We ran DFT-PBEsol on MnFe7 in Cmmm (+0.5% biaxial strain in the (010) plane) and found that its volume is 10.9 Å³/atom.